Calculated properties

| Compound | Space group | System | Method | Largest atomic shift in the host crystal [Å] |
|---|---|---|---|---|
| BaSrTi2O6 | P4mm | neutral O vacancy (site 4 of 4), 30-atom cell | PBE | 0.231 |